Relaxed structures from a DFT study of these cases:
- an S vacancy with added F near the interface of amorphous SiO2 on monolayer MoS2
- an S vacancy near the interface of amorphous SiO2 on monolayer MoS2

They can include metastable forms and reference structures, such as a clean host or a free molecule. Learned potentials proposed many of the starting structures, and made any amorphous part.

A periodic cell (FH8Mo16O86S31Si41, charge -1), relaxed in r2SCAN+rVV10:
183
Lattice="12.6898 0 0 0 10.9897 0 0 0 22.2049" pbc="T T T"
S 11.818 2.796 1.398
S 0.749 10.964 1.418
S 7.102 0.045 1.507
S 10.276 0.014 1.478
S 3.945 0.091 1.52
S 2.357 2.79 1.474
S 5.507 2.774 1.506
S 8.685 2.786 1.476
S 0.823 5.518 1.513
S 3.915 5.524 1.512
S 7.113 5.54 1.493
S 10.297 5.533 1.493
S 11.879 8.235 1.508
S 2.366 8.273 1.535
S 5.528 8.309 1.516
S 8.707 8.287 1.506
Mo 0.72 1.843 2.854
Mo 10.284 1.869 3.01
Mo 5.531 4.62 3.049
Mo 8.707 4.611 3.041
Mo 11.886 4.592 3.016
Mo 2.34 10.136 3.041
Mo 11.877 10.09 3.026
Mo 3.913 1.929 3.078
Mo 7.125 1.878 3.055
Mo 2.38 4.559 3.082
Mo 0.784 7.34 3.079
Mo 3.952 7.37 3.067
Mo 7.124 7.371 3.055
Mo 10.29 7.355 3.06
Mo 8.693 10.11 3.053
Mo 5.52 10.15 3.077
S 11.959 2.76 4.526
F 2.766 3.01 4.528
S 10.295 0.036 4.567
S 0.778 0.13 4.553
S 3.89 0.097 4.616
S 7.12 0.057 4.625
S 5.54 2.799 4.609
S 8.732 2.785 4.602
S 0.773 5.465 4.625
S 3.95 5.531 4.611
S 7.125 5.53 4.603
S 10.308 5.505 4.588
S 2.36 8.302 4.615
S 5.539 8.293 4.603
S 8.704 8.278 4.617
S 11.884 8.274 4.62
H 4.946 8.968 6.656
H 11.545 6.559 6.941
O 11.086 1.372 7.124
H 10.916 0.475 7.428
O 4.646 9.562 7.358
O 10.998 3.945 7.672
H 10.281 8.352 7.71
O 11.03 6.618 7.756
O 9.761 9.17 7.799
O 0.65 2.69 7.915
Si 11.706 2.538 8.034
O 7.237 9.86 8.028
Si 5.689 10.085 8.46
Si 10.849 5.248 8.623
O 5.335 0.644 8.767
Si 8.461 9.081 8.751
O 3.128 2.124 8.883
O 8.065 7.552 9.109
Si 1.568 2.314 9.205
O 9.364 5.282 9.266
Si 4.59 1.834 9.535
O 5.528 3.138 9.459
O 6.642 5.414 9.5
O 11.42 2.231 9.627
O 0.951 0.9 9.786
O 12.005 5.141 9.754
Si 8.069 6.108 9.797
O 5.54 9.26 9.846
O 8.751 9.804 10.171
Si 5.561 4.515 10.294
O 4.078 5.141 10.279
O 1.326 3.459 10.353
O 1.663 6.054 10.448
O 11.218 10.735 10.435
Si 12.164 1.059 10.465
Si 0.592 4.865 10.691
O 3.684 7.654 10.751
O 9.141 1.226 11.15
O 4.428 1.578 11.131
Si 3.144 6.188 11.064
Si 4.552 8.948 11.061
Si 9.721 10.691 11.069
O 3.503 10.159 11.294
O 8.138 6.08 11.421
O 5.894 4.365 11.885
O 12.454 1.464 12.012
O 10.583 5.986 11.998
Si 3.772 0.518 12.152
O 9.168 3.664 12.191
O 0.196 4.974 12.282
O 7.003 2.133 12.412
Si 8.628 2.145 12.382
Si 9.171 5.289 12.368
O 5.48 8.757 12.384
O 0.776 10.068 12.52
O 9.763 10.097 12.586
O 2.385 1.142 12.689
O 3.119 5.937 12.678
O 12.572 7.598 12.747
Si 0.857 0.662 12.896
Si 11.914 6.128 12.9
Si 6.085 3.292 13.072
O 4.793 0.092 13.345
Si 0.724 8.763 13.471
O 7.326 10.344 13.534
Si 5.805 9.828 13.56
O 9.086 1.349 13.74
O 4.684 2.785 13.721
O 2.241 8.216 13.716
Si 8.877 10.715 13.81
O 8.901 5.597 13.922
Si 2.801 6.726 14.055
O 6.918 3.887 14.34
O 0.453 0.869 14.437
O 11.442 6.003 14.449
O 4.182 6.824 14.913
O 0.073 9.269 14.884
O 1.637 6.012 14.956
O 5.567 9.102 14.973
Si 9.937 6.051 15.072
Si 4.096 2.848 15.239
O 2.845 3.836 15.25
O 9.366 10.105 15.205
O 9.356 7.488 15.53
Si 0.303 10.722 15.582
O 3.611 1.397 15.751
Si 6.806 3.667 15.945
Si 4.851 7.954 15.856
Si 1.847 4.817 16.04
O 5.232 3.432 16.242
O 9.967 5.006 16.302
Si 9.261 8.911 16.285
O 7.629 2.343 16.421
O 1.68 10.686 16.418
O 11.803 0.214 16.517
O 0.544 3.95 16.51
O 3.688 8.666 16.727
O 7.415 4.913 16.791
O 5.96 7.382 16.906
Si 2.705 0.822 16.962
O 7.873 9.131 17.115
O 10.538 8.936 17.252
O 2.501 5.422 17.401
Si 8.89 4.915 17.51
O 9.64 1.11 17.593
O 1.893 2.012 17.681
Si 8.4 2.101 17.842
Si 11.194 0.827 17.876
Si 0.642 3.034 17.877
O 3.658 0.055 18.012
Si 6.693 8.39 17.973
Si 3.868 9.442 18.144
O 11.995 2.198 18.217
O 9.009 3.531 18.332
O 9.195 6.168 18.451
O 5.456 9.299 18.551
O 0 8.501 18.678
Si 11.175 9.083 18.73
H 6.727 0.906 18.79
O 7.403 1.559 18.986
Si 2.14 5.235 18.988
O 11.289 10.685 19.041
O 1.013 4.05 19.08
O 2.733 8.844 19.12
O 7.43 7.801 19.282
O 1.51 6.582 19.597
Si 1.312 8.185 19.597
O 3.517 4.836 19.727
Si 8.911 7.215 19.656
O 10.13 8.299 19.702
H 3.539 4.788 20.687
O 0.905 8.777 21.03
O 8.885 6.51 21.092
H 8.081 6.129 21.461
H 1.512 8.691 21.78

A periodic cell (FH8Mo16O86S31Si41, charge -1), relaxed in r2SCAN+rVV10:
183
Lattice="12.6898 0 0 0 10.9897 0 0 0 22.2049" pbc="T T T"
S 3.929 0.014 1.345
S 5.582 2.842 1.331
S 7.112 0.064 1.421
S 2.328 2.832 1.423
S 8.714 2.833 1.425
S 7.107 5.577 1.432
S 5.5 8.282 1.438
S 0.733 0.128 1.476
S 10.284 0.082 1.465
S 11.876 2.822 1.46
S 3.867 5.548 1.452
S 0.772 5.581 1.472
S 10.292 5.589 1.461
S 2.335 8.312 1.487
S 8.696 8.331 1.457
S 11.853 8.349 1.487
Mo 3.989 1.891 2.779
Mo 7.105 1.919 2.951
Mo 10.264 1.92 3.01
Mo 0.776 1.965 3.03
Mo 2.305 4.605 3.032
Mo 5.508 4.63 2.952
Mo 8.691 4.658 2.992
Mo 11.859 4.669 3.01
Mo 0.744 7.42 3.034
Mo 3.911 7.376 3.013
Mo 7.103 7.4 2.994
Mo 10.269 7.416 3.025
Mo 5.5 10.143 2.954
Mo 2.35 10.18 2.986
Mo 8.68 10.154 3.003
Mo 11.861 10.184 3.045
S 7.067 0.093 4.522
S 3.912 0.192 4.471
S 5.43 2.799 4.475
F 1.942 3.052 4.462
S 7.077 5.553 4.529
S 5.503 8.318 4.531
S 0.803 0.13 4.578
S 10.242 0.09 4.567
S 8.656 2.831 4.551
S 11.851 2.846 4.551
S 3.925 5.504 4.554
S 0.746 5.579 4.579
S 10.262 5.572 4.567
S 2.349 8.348 4.565
S 8.666 8.325 4.567
S 11.851 8.339 4.595
H 4.925 9.129 6.541
H 11.658 6.53 7.032
O 11.424 1.25 7.123
H 10.603 0.754 7.18
O 4.66 9.742 7.241
O 11.002 3.891 7.684
H 10.29 8.346 7.707
O 11.065 6.568 7.792
O 9.733 9.139 7.765
Si 11.783 2.518 8.039
O 0.717 2.734 7.958
O 7.23 9.83 8.029
Si 5.679 10.081 8.431
Si 10.862 5.193 8.647
Si 8.458 9.052 8.746
O 5.394 0.621 8.88
O 3.165 2.086 8.929
O 8.08 7.526 9.122
Si 1.607 2.287 9.245
O 9.372 5.247 9.274
O 5.54 3.14 9.493
O 6.654 5.401 9.524
Si 4.624 1.825 9.597
O 11.433 2.191 9.615
O 5.435 9.126 9.716
O 0.967 0.866 9.777
O 12.011 5.054 9.782
Si 8.086 6.085 9.812
O 8.75 9.788 10.161
Si 5.571 4.516 10.328
O 4.1 5.168 10.306
Si 12.175 1.011 10.446
O 1.355 3.404 10.418
O 11.221 10.695 10.428
O 1.655 6.001 10.469
Si 0.598 4.805 10.73
O 3.596 7.665 10.841
Si 4.531 8.937 11.019
O 9.147 1.202 11.149
Si 3.126 6.168 11.103
Si 9.726 10.665 11.063
O 4.453 1.612 11.199
O 3.541 10.195 11.252
O 8.16 6.06 11.434
O 5.898 4.358 11.92
O 12.461 1.413 11.997
O 10.603 5.968 12.014
Si 3.788 0.515 12.173
O 9.191 3.641 12.191
O 0.199 4.929 12.318
O 5.53 8.782 12.296
O 7.02 2.125 12.428
Si 8.645 2.125 12.385
Si 9.191 5.265 12.379
O 0.805 10.029 12.531
O 9.77 10.07 12.579
O 2.389 1.118 12.703
O 3.097 5.883 12.711
O 12.601 7.562 12.766
Si 0.862 0.628 12.895
Si 11.93 6.099 12.923
Si 6.096 3.275 13.098
O 4.786 0.049 13.369
Si 0.745 8.732 13.491
Si 5.828 9.8 13.525
O 7.338 10.345 13.521
O 9.111 1.327 13.739
O 2.259 8.183 13.749
O 4.699 2.763 13.756
Si 8.891 10.694 13.804
O 8.915 5.564 13.933
Si 2.801 6.685 14.086
O 0.447 0.842 14.433
O 6.931 3.863 14.369
O 11.45 5.984 14.47
O 4.189 6.769 14.931
O 5.615 9.011 14.908
O 0.083 9.246 14.896
O 1.634 5.989 14.997
Si 9.944 6.023 15.087
O 9.373 10.075 15.196
Si 4.109 2.83 15.273
O 2.864 3.827 15.294
O 9.355 7.457 15.543
Si 0.303 10.704 15.587
O 3.614 1.381 15.778
Si 4.878 7.918 15.835
Si 6.82 3.64 15.973
Si 1.853 4.798 16.082
O 5.248 3.404 16.277
O 9.977 4.975 16.313
Si 9.263 8.888 16.284
O 7.645 2.315 16.446
O 1.676 10.677 16.432
O 11.8 0.199 16.518
O 0.552 3.922 16.542
O 3.729 8.681 16.682
O 7.429 4.885 16.819
O 5.974 7.354 16.904
Si 2.706 0.803 16.986
O 7.874 9.116 17.11
O 10.538 8.918 17.253
O 2.493 5.408 17.447
Si 8.908 4.885 17.528
O 9.645 1.074 17.623
O 1.902 1.991 17.718
Si 11.203 0.798 17.889
Si 8.413 2.074 17.869
Si 0.648 3.008 17.91
O 3.657 0.025 18.03
Si 6.703 8.366 17.97
Si 3.882 9.413 18.125
O 12 2.168 18.239
O 9.032 3.503 18.351
O 9.22 6.14 18.463
O 5.464 9.27 18.55
O 0.006 8.456 18.655
Si 11.187 9.051 18.726
H 6.739 0.889 18.83
O 7.413 1.546 19.016
Si 2.13 5.215 19.034
O 11.315 10.65 19.046
O 1.009 4.025 19.116
O 2.746 8.774 19.072
O 7.446 7.777 19.275
Si 1.317 8.163 19.584
O 1.493 6.558 19.651
Si 8.924 7.192 19.66
O 10.146 8.274 19.706
O 3.506 4.822 19.779
H 3.54 4.838 20.74
O 0.921 8.828 20.99
O 8.886 6.491 21.096
H 8.074 6.129 21.468
H 1.522 8.742 21.745

A periodic cell (FH8Mo16O86S31Si41, net moment 1 μB), relaxed in r2SCAN+rVV10:
183
Lattice="12.6898 0 0 0 10.9897 0 0 0 22.2049" pbc="T T T"
S 5.622 2.769 1.431
S 3.985 10.942 1.437
S 0.786 0.04 1.524
S 10.329 0.001 1.521
S 11.919 2.742 1.503
S 2.398 2.757 1.496
S 8.761 2.751 1.498
S 0.825 5.52 1.511
S 3.939 5.5 1.514
S 7.151 5.497 1.51
S 10.335 5.509 1.513
S 5.56 8.223 1.511
S 8.745 8.255 1.521
S 11.906 8.261 1.538
S 7.158 10.984 1.501
S 2.394 8.251 1.556
Mo 4.047 1.805 2.91
Mo 7.16 1.843 3.039
Mo 5.546 4.574 3.046
Mo 5.556 10.073 3.045
Mo 10.327 1.84 3.072
Mo 0.811 1.87 3.062
Mo 2.37 4.574 3.066
Mo 8.745 4.577 3.06
Mo 11.922 4.589 3.056
Mo 0.8 7.339 3.092
Mo 3.975 7.316 3.085
Mo 7.157 7.326 3.065
Mo 10.322 7.335 3.081
Mo 2.39 10.114 3.066
Mo 8.734 10.076 3.072
Mo 11.913 10.097 3.093
F 2.158 2.896 4.373
S 7.133 0.015 4.607
S 10.305 0.007 4.625
S 0.828 0.059 4.633
S 3.969 0.084 4.572
S 5.513 2.734 4.571
S 8.729 2.75 4.621
S 11.924 2.77 4.605
S 0.806 5.494 4.633
S 3.963 5.457 4.623
S 7.14 5.482 4.608
S 10.327 5.49 4.62
S 5.569 8.244 4.611
S 8.728 8.244 4.634
S 2.395 8.275 4.634
S 11.904 8.257 4.649
H 4.867 8.868 6.776
O 11.187 1.358 7.123
H 11.841 6.708 7.266
O 4.627 9.629 7.317
H 10.789 0.562 7.492
O 10.993 3.96 7.676
H 10.256 8.373 7.717
O 11.045 6.642 7.804
O 9.719 9.182 7.765
O 0.657 2.741 7.937
O 7.21 9.869 8.011
Si 11.717 2.563 8.053
Si 5.666 10.108 8.453
Si 10.844 5.254 8.649
Si 8.434 9.095 8.744
O 5.322 0.666 8.758
O 3.118 2.137 8.889
O 8.05 7.566 9.1
Si 1.564 2.329 9.23
O 9.344 5.298 9.24
Si 4.583 1.853 9.542
O 5.516 3.158 9.45
O 6.627 5.432 9.493
O 11.399 2.237 9.629
O 0.931 0.911 9.777
O 11.997 5.115 9.774
Si 8.054 6.122 9.795
O 5.51 9.255 9.816
O 8.732 9.825 10.154
Si 5.547 4.534 10.29
O 4.066 5.164 10.265
O 1.323 3.456 10.391
O 11.196 10.743 10.424
Si 12.146 1.062 10.466
O 1.645 6.054 10.452
Si 0.584 4.862 10.724
O 3.648 7.676 10.734
Si 4.528 8.962 11.047
O 9.123 1.237 11.147
O 4.429 1.595 11.135
Si 3.13 6.204 11.059
Si 9.701 10.702 11.066
O 3.493 10.185 11.273
O 8.135 6.089 11.414
O 5.877 4.381 11.879
O 12.436 1.469 12.01
O 10.577 5.992 12.005
Si 3.761 0.533 12.148
O 9.158 3.673 12.189
O 0.187 4.984 12.309
O 6.99 2.152 12.417
Si 8.614 2.156 12.383
Si 9.162 5.298 12.37
O 5.464 8.771 12.363
O 0.761 10.08 12.518
O 9.743 10.102 12.578
O 2.37 1.159 12.673
O 3.121 5.956 12.671
O 12.557 7.609 12.758
Si 0.846 0.674 12.894
Si 11.901 6.14 12.919
Si 6.066 3.31 13.069
O 4.771 0.096 13.343
Si 0.712 8.778 13.473
Si 5.79 9.834 13.548
O 7.309 10.354 13.523
O 9.073 1.353 13.737
O 4.665 2.795 13.714
O 2.233 8.235 13.707
Si 8.859 10.72 13.804
O 8.88 5.606 13.921
Si 2.785 6.743 14.046
O 6.885 3.914 14.342
O 0.454 0.884 14.438
O 11.417 6.015 14.465
O 1.6 6.025 14.918
O 4.149 6.834 14.93
O 0.069 9.284 14.889
O 5.558 9.098 14.957
Si 9.909 6.057 15.078
Si 4.067 2.86 15.226
O 2.825 3.859 15.234
O 9.347 10.107 15.199
O 9.322 7.49 15.541
Si 0.278 10.741 15.582
O 3.566 1.412 15.732
Si 6.775 3.682 15.943
Si 4.829 7.972 15.854
Si 1.806 4.834 16.004
O 5.201 3.43 16.246
O 9.928 5.011 16.309
Si 9.243 8.919 16.284
O 7.612 2.363 16.41
O 11.753 0.229 16.49
O 0.51 3.955 16.475
O 1.631 10.719 16.461
O 3.675 8.71 16.72
O 7.372 4.925 16.804
O 5.932 7.404 16.917
Si 2.677 0.853 16.962
O 7.859 9.15 17.122
O 10.524 8.936 17.25
O 2.443 5.455 17.366
Si 8.851 4.925 17.516
O 9.606 1.121 17.605
O 1.894 2.063 17.69
Si 8.367 2.114 17.837
Si 11.166 0.84 17.858
Si 0.613 3.058 17.852
O 3.647 0.099 18.008
Si 6.672 8.415 17.973
Si 3.858 9.485 18.135
O 11.977 2.207 18.197
O 8.963 3.544 18.346
O 9.161 6.173 18.467
O 5.445 9.34 18.551
O 12.671 8.511 18.708
Si 11.158 9.097 18.726
H 6.78 0.822 18.788
O 7.345 1.578 18.967
Si 2.107 5.261 18.959
O 11.274 10.7 19.028
O 0.97 4.087 19.052
O 2.722 8.894 19.117
O 7.406 7.824 19.287
H 3.947 4.115 19.523
O 1.54 6.613 19.601
Si 1.315 8.212 19.597
Si 8.889 7.24 19.653
O 10.109 8.321 19.706
O 3.446 4.89 19.788
O 8.858 6.555 21.108
O 0.933 8.789 21.053
H 8.074 6.071 21.386
H 1.595 8.717 21.752

A periodic cell (FH8Mo16O86S31Si41, net moment 1 μB), relaxed in r2SCAN+rVV10:
183
Lattice="12.6898 0 0 0 10.9897 0 0 0 22.2049" pbc="T T T"
S 7.138 0.023 1.544
S 10.31 0.004 1.521
S 3.986 0.057 1.543
S 2.378 2.773 1.522
S 5.554 2.757 1.528
S 8.717 2.766 1.519
S 11.855 2.783 1.452
S 0.844 5.524 1.536
S 3.957 5.527 1.535
S 7.144 5.516 1.532
S 10.328 5.518 1.53
S 11.906 8.236 1.542
S 8.737 8.27 1.539
S 0.788 10.957 1.47
S 2.404 8.268 1.577
S 5.559 8.281 1.55
Mo 0.737 1.819 2.94
Mo 3.971 1.888 3.083
Mo 7.148 1.858 3.095
Mo 10.315 1.855 3.061
Mo 2.412 4.59 3.09
Mo 5.551 4.598 3.082
Mo 8.739 4.591 3.081
Mo 11.927 4.596 3.064
Mo 0.808 7.339 3.11
Mo 3.984 7.348 3.11
Mo 10.32 7.341 3.095
Mo 7.155 7.35 3.089
Mo 2.39 10.13 3.091
Mo 5.553 10.119 3.111
Mo 8.727 10.092 3.092
Mo 11.91 10.081 3.073
F 2.629 2.911 4.399
S 10.321 0.019 4.615
S 0.806 0.089 4.61
S 3.948 0.083 4.648
S 5.554 2.776 4.645
S 8.752 2.766 4.643
S 11.961 2.76 4.577
S 0.817 5.477 4.649
S 7.15 5.508 4.637
S 10.334 5.497 4.63
S 5.576 8.267 4.644
S 7.151 0.032 4.66
S 3.975 5.506 4.653
S 2.393 8.289 4.656
S 8.733 8.258 4.653
S 11.907 8.264 4.656
H 4.841 8.778 6.864
O 11.155 1.373 7.12
H 11.825 6.712 7.24
O 4.613 9.57 7.362
H 10.812 0.553 7.49
O 10.996 3.969 7.671
H 10.253 8.36 7.71
O 11.041 6.65 7.797
O 9.717 9.171 7.757
O 0.653 2.738 7.925
Si 11.711 2.568 8.047
O 7.207 9.861 8.006
Si 5.668 10.1 8.463
Si 10.847 5.263 8.643
O 5.308 0.663 8.714
Si 8.434 9.09 8.739
O 3.118 2.145 8.873
O 8.042 7.563 9.102
Si 1.563 2.335 9.217
O 9.348 5.302 9.239
O 5.525 3.142 9.445
Si 4.581 1.844 9.521
O 6.63 5.422 9.487
O 11.404 2.245 9.626
O 0.935 0.917 9.772
O 12.004 5.132 9.765
Si 8.054 6.118 9.793
O 5.544 9.296 9.859
O 8.739 9.825 10.144
Si 5.551 4.519 10.283
O 4.065 5.138 10.257
O 1.325 3.465 10.376
O 1.656 6.062 10.445
O 11.202 10.747 10.417
Si 12.15 1.068 10.461
Si 0.591 4.872 10.713
O 3.695 7.655 10.7
Si 3.146 6.198 11.046
O 9.127 1.235 11.14
O 4.427 1.562 11.109
Si 4.541 8.952 11.059
Si 9.706 10.701 11.058
O 3.482 10.153 11.289
O 8.133 6.083 11.412
O 5.882 4.372 11.871
O 12.44 1.473 12.006
O 10.577 5.985 12.001
Si 3.76 0.516 12.139
O 9.157 3.668 12.187
O 0.194 4.989 12.298
O 6.992 2.142 12.409
Si 8.616 2.15 12.378
Si 9.161 5.292 12.368
O 5.457 8.749 12.387
O 0.756 10.08 12.511
O 9.745 10.097 12.569
O 2.374 1.152 12.665
O 3.137 5.963 12.66
O 12.551 7.609 12.752
Si 0.848 0.672 12.888
Si 11.902 6.137 12.913
Si 6.071 3.301 13.061
O 4.779 0.094 13.333
Si 0.71 8.776 13.464
O 7.312 10.339 13.524
Si 5.789 9.829 13.556
O 9.073 1.346 13.732
O 4.668 2.788 13.701
O 2.231 8.234 13.696
Si 8.862 10.712 13.798
O 8.883 5.601 13.92
Si 2.791 6.745 14.035
O 6.889 3.906 14.335
O 0.459 0.882 14.433
O 11.42 6.009 14.459
O 1.607 6.02 14.902
O 4.152 6.84 14.923
O 0.07 9.282 14.882
O 5.548 9.113 14.974
Si 9.914 6.052 15.075
Si 4.069 2.852 15.213
O 2.824 3.847 15.214
O 9.355 10.101 15.192
O 9.328 7.486 15.538
Si 0.283 10.737 15.576
O 3.572 1.404 15.721
Si 6.776 3.677 15.936
Si 4.826 7.972 15.859
Si 1.81 4.826 15.987
O 5.2 3.428 16.234
O 9.931 5.008 16.308
Si 9.249 8.915 16.28
O 7.611 2.357 16.406
O 11.76 0.227 16.486
O 0.513 3.952 16.462
O 1.638 10.711 16.451
O 3.67 8.694 16.733
O 7.373 4.92 16.797
O 5.935 7.403 16.915
Si 2.682 0.847 16.951
O 7.866 9.147 17.117
O 10.531 8.933 17.245
O 2.456 5.444 17.347
Si 8.851 4.921 17.512
O 9.611 1.119 17.595
O 1.897 2.058 17.674
Si 8.369 2.108 17.831
Si 0.618 3.055 17.839
Si 11.17 0.838 17.852
O 3.651 0.096 18
Si 6.677 8.415 17.969
Si 3.86 9.483 18.139
O 11.981 2.206 18.189
O 8.961 3.538 18.341
O 9.159 6.166 18.467
O 5.45 9.34 18.547
O 12.678 8.512 18.706
Si 11.164 9.095 18.722
H 6.782 0.813 18.777
Si 2.12 5.254 18.94
O 7.349 1.567 18.961
O 0.981 4.083 19.037
O 11.277 10.699 19.022
O 2.726 8.905 19.131
O 7.411 7.825 19.284
H 3.959 4.109 19.504
O 1.554 6.61 19.576
Si 1.321 8.206 19.595
Si 8.892 7.238 19.651
O 10.114 8.318 19.7
O 3.459 4.884 19.769
O 8.861 6.562 21.11
O 0.93 8.756 21.058
H 8.079 6.077 21.388
H 1.59 8.693 21.759

A periodic cell (FH8Mo16O86S31Si41, charge -3), relaxed in r2SCAN+rVV10:
183
Lattice="12.6898 0 0 0 10.9897 0 0 0 22.2049" pbc="T T T"
S 11.518 2.915 1.436
S 0.459 5.714 1.444
S 0.441 0.116 1.456
S 6.782 0.157 1.55
S 9.96 0.153 1.525
S 2.074 2.926 1.524
S 8.369 2.913 1.516
S 6.764 5.668 1.51
S 5.191 8.415 1.546
S 8.368 8.409 1.54
S 11.541 8.378 1.533
S 3.63 0.205 1.556
S 5.205 2.889 1.562
S 3.564 5.589 1.568
S 9.975 5.651 1.561
S 2.034 8.395 1.576
Mo 0.437 1.983 2.921
Mo 9.97 2.011 3.045
Mo 11.651 4.75 3.048
Mo 3.639 2.022 3.137
Mo 6.818 1.989 3.1
Mo 1.829 4.72 3.077
Mo 5.245 4.722 3.102
Mo 8.331 4.752 3.078
Mo 0.425 7.457 3.108
Mo 3.611 7.473 3.086
Mo 6.784 7.484 3.092
Mo 9.956 7.497 3.098
Mo 8.372 10.232 3.096
Mo 11.56 10.222 3.057
Mo 2.018 10.262 3.08
Mo 5.186 10.25 3.114
S 9.99 0.181 4.602
S 0.466 0.259 4.594
S 8.423 2.919 4.636
S 11.651 2.892 4.586
F 2.527 3.094 4.583
S 3.547 5.597 4.588
S 9.99 5.621 4.599
S 2.029 8.409 4.637
S 5.187 8.391 4.634
S 3.575 0.189 4.682
S 6.794 0.161 4.663
S 5.254 2.903 4.662
S 6.791 5.667 4.673
S 8.369 8.399 4.652
S 11.548 8.411 4.654
S 0.396 5.652 4.771
H 10.977 1.008 6.473
H 4.825 8.984 6.654
H 11.65 6.459 6.803
O 11.125 1.189 7.415
O 11.178 6.576 7.65
H 10.295 8.165 7.562
O 4.674 9.245 7.583
O 11.041 3.907 7.698
O 9.774 8.977 7.689
O 0.713 2.671 7.88
Si 11.768 2.508 8.031
O 7.296 9.822 8.007
Si 5.757 10.014 8.463
O 5.375 0.595 8.63
Si 10.96 5.261 8.567
Si 8.528 9.015 8.679
O 3.219 2.137 8.823
Si 1.659 2.317 9.145
O 8.034 7.541 9.16
O 9.49 5.347 9.256
Si 4.665 1.761 9.455
O 5.648 3.035 9.475
O 6.756 5.315 9.5
O 11.555 2.268 9.665
O 12.126 5.189 9.707
O 1.08 0.911 9.785
Si 8.149 6.082 9.787
O 5.695 9.39 9.968
O 8.907 9.773 10.07
O 1.447 3.481 10.288
Si 5.673 4.42 10.285
O 4.177 5.021 10.289
Si 12.285 1.063 10.448
O 1.804 6.067 10.435
O 11.357 10.729 10.446
Si 0.712 4.881 10.626
O 3.946 7.546 10.705
O 4.484 1.427 11.042
Si 3.293 6.13 11.042
Si 9.836 10.655 10.998
O 9.234 1.183 11.109
Si 4.695 8.89 11.098
O 8.221 6.031 11.419
O 3.551 10.005 11.387
O 6.01 4.296 11.883
O 12.581 1.449 12.008
O 10.677 5.933 11.975
Si 3.858 0.424 12.127
O 9.259 3.615 12.18
O 0.316 4.965 12.227
Si 8.736 2.087 12.35
Si 9.264 5.242 12.348
O 7.11 2.063 12.41
O 5.593 8.68 12.445
O 0.866 10.03 12.519
O 9.835 10.039 12.517
O 2.5 1.078 12.704
O 3.24 5.905 12.665
O 12.648 7.572 12.727
Si 0.96 0.625 12.889
Si 12.016 6.088 12.858
Si 6.207 3.231 13.071
O 4.924 0.064 13.308
Si 0.813 8.721 13.458
Si 5.909 9.793 13.582
O 7.437 10.285 13.578
O 9.211 1.288 13.703
O 4.805 2.736 13.724
O 2.322 8.158 13.711
Si 9.001 10.654 13.772
O 9.012 5.557 13.907
Si 2.914 6.681 14.046
O 7.05 3.821 14.336
O 0.548 0.825 14.432
O 11.561 5.944 14.413
O 4.3 6.799 14.893
O 0.169 9.223 14.877
O 1.777 5.952 14.969
Si 10.062 6.003 15.048
O 5.617 9.117 15.012
Si 4.231 2.79 15.246
O 9.537 10.048 15.155
O 2.978 3.776 15.269
O 9.502 7.445 15.515
Si 0.421 10.673 15.574
O 3.757 1.338 15.761
Si 6.945 3.612 15.944
Si 4.95 7.917 15.864
Si 1.989 4.765 16.064
O 5.372 3.377 16.241
O 10.094 4.951 16.27
Si 9.389 8.875 16.26
O 7.774 2.293 16.422
O 1.821 10.625 16.37
O 11.947 0.164 16.538
O 0.68 3.9 16.524
O 7.551 4.864 16.778
O 3.779 8.566 16.768
O 6.092 7.338 16.875
Si 2.833 0.752 16.955
O 7.972 9.113 17.036
O 10.631 8.913 17.264
O 2.647 5.354 17.426
Si 9.031 4.878 17.495
O 9.773 1.057 17.591
O 2.008 1.937 17.665
Si 8.545 2.062 17.848
Si 11.326 0.774 17.894
Si 0.777 2.977 17.89
Si 6.831 8.352 17.94
O 3.768 10.966 18.009
O 12.121 2.152 18.223
Si 3.98 9.365 18.174
O 9.162 3.494 18.311
O 9.349 6.144 18.405
O 5.582 9.239 18.533
O 0.135 8.469 18.607
Si 11.308 9.031 18.734
H 7.011 0.769 18.932
O 7.548 1.56 19.002
Si 2.264 5.192 19.022
O 1.16 3.982 19.09
O 11.413 10.634 19.054
O 7.61 7.789 19.222
O 2.848 8.787 19.158
O 1.582 6.536 19.567
Si 1.402 8.141 19.605
Si 9.054 7.15 19.657
O 10.289 8.227 19.711
O 3.628 4.837 19.791
H 3.662 4.86 20.757
O 8.822 6.351 20.996
O 0.911 8.743 20.99
H 9.395 6.229 21.779
H 1.379 8.627 21.845
